HSE06 on r²SCAN geometries gives a Zn atom (bonded to 4 O; 3.18 Å from the defect) at interstitial H (charge -1; as a hydroxyl; nearest metals Ga at 2.5 Å, Zn at 2.5 Å, Ga at 2.9 Å, Zn at 2.9 Å and Zn at 3.2 Å) in a-InGaZnO₄ (low density, 4.75 g/cc) (remark: such values missed their lab check; a learned potential made the glass; metals trap two of the electrons, and in HSE06 such forms are almost never as stable as charge +1; includes a lasting rearrangement of the glass) a ⁶⁷Zn quadrupole coupling constant (C_Q) of 37.0 MHz.